Calculated properties

r2SCAN + SOC gives BaPbMnSe3 (Cmcm) an orbital contribution to the Mn magnetic moment with spins oriented along [0.40 1 0] of 0.019 Bohr magnetons and an orbital contribution to the Mn magnetic moment with spins oriented along [1 −0.04 0] of 0.020 Bohr magnetons.
r2SCAN + SOC predicts that Y₂CoNi₃As₄ (P-4m2, #115) has an orbital magnetic moment of yttrium with spins along c of -0.003 Bohr magnetons and an orbital moment of Y for a-axis magnetisation of -0.004 Bohr magnetons.
r2SCAN + SOC gives MnNi₁₅Sb₄ (P4/mmm, #123) an orbital magnetic moment of manganese with spins along c of 0.015 Bohr magnetons and an orbital moment of Mn for a-axis magnetisation of 0.016 Bohr magnetons.
r2SCAN + SOC gives Y₂Fe₂CP₂ (C2/m, #12) an orbital contribution to the Fe magnetic moment with spins oriented along [1 0.40 0.27] of 0.051 Bohr magnetons and an orbital contribution to the Fe magnetic moment with spins oriented along [−0.20 1 −0.52] of 0.031 Bohr magnetons.
r2SCAN + SOC predicts that Fe₂Co₃Ge (P-3m1, #164) has an orbital magnetic moment of iron with spins along c of 0.048 Bohr magnetons and an orbital moment of Fe for a-axis magnetisation of 0.049 Bohr magnetons.
r2SCAN + SOC gives AlCrS3 (Cmc21) an orbital moment of Cr for a-axis magnetisation of -0.016 Bohr magnetons and a Cr orbital moment for magnetization along the b axis of -0.016 Bohr magnetons.
r2SCAN + SOC gives Fe₂CoGaN (P4/mmm, #123) an orbital moment of Ga for a-axis magnetisation of -0.004 Bohr magnetons.
r2SCAN + SOC gives ScInCrCl6 (C2) a Cr orbital moment for magnetization along the b axis of -0.008 Bohr magnetons.